Computed values

Compound; Symmetry; Functional; Resistivity at 300 K of a square wire 8 nm wide in r2SCAN [μΩ cm]
LaBr (lanthanum monobromide); P63/mmc; r2SCAN meta-GGA; 29.4